Calculated properties

We ran rev-vdW-DF2 on SSeSn2 (Pmc2_1) and found that its calculated VBM–CBM gap is 0.60 eV. When cubic germanium telluride (Fm-3m) is calculated with GGA-PBEsol, the formation energy is -0.09 eV/atom. When GeTe (R3m) is measured, the formation enthalpy is -7.8 kcal/mol (298 K). When L12 AgPt3 (+1.5% biaxial strain in the (110) plane) is calculated with WC (remark: doubtful), the average band velocity magnitude at E_F is 3.952 10⁵ m/s. When AlGaIn2N4 (Cm) is calculated with GGA-PBE, the calculated VBM–CBM gap is 0.75 eV. When molybdenum phosphide (P-6m2) (+2% biaxial strain in the (10-10) plane) is calculated with GGA-PBE, the frequency of the lowest Γ-point optical mode (negative values denote imaginary frequencies) is 369.3 cm-1. When AsCoCr (P4/nmm) is calculated with PET-OMat-S (machine-learned potential), the formation energy is -0.11 eV/atom. We ran HSE06@PBE on Ba2Hf7S16 (R-3) and found that its calculated VBM–CBM gap is 2.58 eV. When AgAsClIn (P3m1) is calculated with r²SCAN, the calculated E_g^dir is 0.735 eV. We ran GGA-PBEsol on a two-dimensional crystal of Se4SnZr and found that its electron work function is 5.84 eV. When Al2AsSb (P-4m2) is calculated with r²SCAN, the electron effective mass m* is 0.18 m0. When GeMg2O6Si (Cm) is calculated with r²SCAN, the electron effective mass m* is 0.43 m0. When SbGaS2Te (Imm2) is calculated with PET-OMAD-S (machine-learned potential), the formation energy is -0.17 eV/atom. We ran r²SCAN on Co2F2O (C2/m) and found that its largest atomic spin magnetic moment is 2.610 Bohr magnetons. We ran MACE-MPA-0 (machine-learned potential) on Ruddlesden-Popper Sr2SnO4 (I4/mmm) and found that its volume per atom is 15.3 A^3/atom. When IrMn6Pt (P-6m2) (+1.5% biaxial strain in the (0001) plane, other dimensions held) is calculated with vdW-DF-C09, the electronic DOS g(E_F) is 0.774 states/eV per atom. When a two-dimensional crystal of CaO4Sn3 is calculated with r²SCAN (remark: doubtful), the electron affinity (EA) is 3.21 eV. We ran LAK on Si4Ti3W (Pmm2) and found that its volume per atom is 14.9 A^3/atom. We ran r²SCAN on Y2ScInN4 (R-3m) and found that its bulk modulus B_0 is 181 GPa. When PtGe3Se3Te (P4/mmm) (+2% uniaxial strain along [110], other dimensions held) is calculated with DFT-LDA (remark: doubtful), the density of states N(E) averaged over approximately E_F ± 0.2 eV is 0.259 states/eV per atom. When BaHg2Si2Se7 (Pc) (+3% biaxial strain in the (001) plane) is calculated with GGA-PBEsol, the energy difference ΔE with respect to the unstrained lattice is 4.083 meV atom⁻¹ and the mean biaxial stress (tension positive) is 0.790 GPa. We ran WC on InO3Sc (P3m1) (on the lattice of LuScO3) and found that its electron effective mass m* is 0.35 m0. We ran PET-OMat-S (machine-learned potential) on Ca3In (Fm-3m) (remark: without LO-TO splitting) and found that its highest optical phonon frequency at Γ is 178 cm-1. We ran rev-vdW-DF2 on a two-dimensional crystal of Bi3SbTe6 (+1% uniaxial strain along a shortest lattice vector) and found that its calculated E_g^dir is 1.176 eV. We ran GGA-PBE on NbW (R-3m) and found that its density is 13.11 g/cm³, its mean nearest-neighbor separation is 2.816 angstrom, its lattice parameter a is 2.816 angstrom, its c-axis lattice parameter is 15.31 angstrom and its minimum W–neighbor distance d_min is 2.816 angstrom. When C3Ge2 (R3m) (-3% biaxial strain in the (0001) plane) is calculated with rVV10, the volume per atom is 11.0 A^3/atom. When AuLiSe (P6_3/mmc) is calculated with BLYP, the formation energy is -0.59 eV/atom. When GeHfSi3Ti (C2) (+0.5% uniaxial strain along [100]) is calculated with r²SCAN, the density of states N(E) averaged over approximately E_F ± 0.2 eV is 0.320 states/eV per atom. When NbSSe3Sn (P3m1) is calculated with rev-vdW-DF2, the formation energy is -0.50 eV/atom. When S8Sn3Zr (R-3m) (-1% uniaxial strain along [0001]) is calculated with RPBE, the hole effective mass m_h* harmonically averaged over directions is 1.090 m0, the energy difference ΔE with respect to the unstrained lattice is 0.548 meV atom⁻¹ and the σ_uniaxial (tensile > 0) is -0.692 GPa. We ran PET-OMat-S (machine-learned potential) on GeNi2Ru2Si (P-6m2) and found that its formation energy is -0.26 eV/atom. We ran AM05 on PbSe8Ta2Ti (Cm) and found that its calculated VBM–CBM gap is 0.00 eV. We ran GGA-PBE on double perovskite La2MgO6Ti (-3% biaxial strain in the (001) plane) and found that its distance from titanium to the furthest atom in its first coordination sphere is 2.006 angstrom and its perpendicular strain ε_⊥ along the (001) normal is 2.669 %.